Calculated properties

crystal	space group	method	result
Sn2NiCu4Ag	Amm2	MACE-MPA-0 (machine-learned potential)	shear modulus (Hill average) 31.56 GPa; Young's modulus (Hill average) 85.97 GPa
ordered Sc0.5In0.5N	P4/mmm	MACE-MPA-0 (machine-learned potential)	shear modulus (Hill average) 115.4 GPa; Young's modulus (Hill average) 285.4 GPa; elastic constant C11 362.9 GPa; elastic constant C12 75.88 GPa; elastic constant C13 110.8 GPa; elastic constant C33 306.9 GPa